Computed values

B2 ScRu, uniaxial strain ε = +3% along [110]
functional: DFT-PBE
D(E) averaged from about 0.2 eV below to about 0.2 eV above E_F: 0.948 states/eV per atom
⟨v_F⟩: 5.019 10⁵ m/s
strain energy per atom: 6.100 meV/atom
longitudinal stress in uniaxial tension (+) or compression (−): 3.810 GPa

trigonal ordered In0.25Ga0.75S (space group P3m1)
functional: GW (G0W0@PBE)
computed E_g: 2.21 eV

orthorhombic CoPtB (space group Ima2), lattice fixed to that of CoNiB
functional: DFT-PBE
D(E) averaged from about 0.2 eV below to about 0.2 eV above E_F: 0.661 states/eV per atom

orthorhombic Fe6Co5Ni (space group Cmmm)
functional: DFT (LDA)
magnetic moment per atom: 2.11 μ_B/atom